Computed values

At the DFT-LDA level, monoclinic C8H2Cl4O4 (C2/m) (4.5 GPa) (remark: doubtful) shows a direction-averaged hole mass mh (harmonic mean) of 2.962 m_0.